Computed values

r²SCAN predicts that the VAl$_{10}$ (111) surface (Fd$\bar{3}$m) (outermost layer 3 Al, subsurface VAl$_3$) has an E$_{vac}$ − E$_F$ of 4.42 eV.
r²SCAN gives the (001) surface of Ca2ZnSbN (P4/mmm) (ending in half a plane of ZnSb over Ca2N) an E$_{vac}$ − E$_F$ of 4.84 eV.
r²SCAN gives the SrAu$_5$ (11$\bar{2}$1) surface (P6/mmm) (outermost layer Au, subsurface SrAu$_4$) an E$_{vac}$ − E$_F$ of 4.17 eV.
r²SCAN predicts that the YCu$_3$O$_4$ (111) surface (Pm$\bar{3}$n) (outermost layer Y, subsurface Cu$_3$O$_4$) has an E$_{vac}$ − E$_F$ of 3.31 eV.
r2SCAN+rVV10 predicts that the BaSb$_2$ (001) surface (P2$_1$/m) (outermost layer Sb, subsurface Sb) has an E$_{vac}$ − E$_F$ of 5.05 eV.
r²SCAN predicts that the YAu$_2$Ga (0001) surface (P6$_3$/mmc) (outermost layer Au, subsurface Y) has an E$_{vac}$ − E$_F$ of 4.50 eV.
r²SCAN gives the Mg$_2$Ga (0001) surface (P$\bar{6}$2c) (outermost layer Ga, subsurface 3 Mg) an E$_{vac}$ − E$_F$ of 3.44 eV.
r²SCAN predicts that the Au$_2$P$_3$ (111) surface (C2/m) (outermost layer a half layer of Au, subsurface P) has an E$_{vac}$ − E$_F$ of 5.12 eV.
r²SCAN predicts that the Ba$_4$Y$_2$Cu$_5$FeO$_{14}$ (010) surface (Cmmm) (outermost layer 2 Cu, subsurface 4 O) has an E$_{vac}$ − E$_F$ of 5.72 eV.
r²SCAN predicts that the BaAgZn (10$\bar{1}$0) surface (P$\bar{6}$m2) (outermost layer a half layer of Zn, subsurface Ag) has an E$_{vac}$ − E$_F$ of 3.50 eV.
r²SCAN predicts that the NdMnB$_4$ (100) surface (Pbam) (outermost layer B (out of NdMnB), subsurface B, NdMn (out of NdMnB) and B) has an E$_{vac}$ − E$_F$ of 4.02 eV.
r²SCAN predicts that the Y$_3$Pd$_4$ (10$\bar{1}$1) surface (R$\bar{3}$) (outermost layer Pd, subsurface Y, Pd and Y) has an E$_{vac}$ − E$_F$ of 3.60 eV.
r²SCAN gives the Cu$_6$Zn$_3$Sn$_3$Se$_4$S$_8$ (20$\bar{1}$) surface (Cm) (outermost layer Cu$_6$Se$_4$S$_2$, subsurface Zn$_3$Sn$_3$S$_6$) an E$_{vac}$ − E$_F$ of 5.64 eV.
r²SCAN predicts that the ordered W$_{0.75}$Mo$_{0.25}$ (010) surface (P2/m) (outermost layer WMo, subsurface 2 W) has an E$_{vac}$ − E$_F$ of 4.69 eV.
r2SCAN+rVV10 gives the CuAu-ordered CuInSe$_2$ (100) surface (outermost layer InSe, subsurface CuSe) an E$_{vac}$ − E$_F$ of 4.50 eV. In experiments on CuInSe2 (chalcopyrite, I-42d), the work function is 5.2 eV.
r²SCAN gives the MnFe$_4$SiB$_2$ (101) surface (I4/mcm) (outermost layer Fe, subsurface Si) an E$_{vac}$ − E$_F$ of 4.24 eV.
r²SCAN predicts that the SrMg$_9$Al$_2$ (101) surface (I4$_1$/amd) (outermost layer Sr, subsurface 2 Mg) has an E$_{vac}$ − E$_F$ of 3.22 eV.
r²SCAN predicts that the fcc Fe (100) surface (Fm$\bar{3}$m) (outermost layer Fe, subsurface Fe) has an E$_{vac}$ − E$_F$ of 4.55 eV. When Fe (γ, Fm-3m) is measured, the work function is 4.68 eV (flagged relatively uncertain, photoemission).
r²SCAN predicts that the Ca$_4$AuSn$_3$ (100) surface (P4/mmm) (outermost layer a half layer of Ca, subsurface AuSn$_3$) has an E$_{vac}$ − E$_F$ of 2.66 eV.
r²SCAN predicts that the Sr$_2$Mg$_{17}$ (10$\bar{1}$0) surface (P6$_3$/mmc) (outermost layer a half layer of Mg, subsurface 2 Mg) has an E$_{vac}$ − E$_F$ of 3.47 eV.
r²SCAN gives the (100) facet of tetragonal DyB₂C₂ (No. 127) (terminated by half a plane of Dy over B) an E$_{vac}$ − E$_F$ of 2.21 eV.
r²SCAN gives the Mg$_4$RhPd (100) surface (P4/mmm) (outermost layer a half layer of Mg$_2$Pd, subsurface Mg$_2$Rh) an E$_{vac}$ − E$_F$ of 3.67 eV.
r²SCAN predicts that the (001) surface of NbIr (P4/mmm) (ending in Ir over Nb) has an E$_{vac}$ − E$_F$ of 4.59 eV.
r²SCAN predicts that the Ta$_3$ZnN (001) surface (Cmcm) (outermost layer Ta, subsurface N) has an E$_{vac}$ − E$_F$ of 3.84 eV.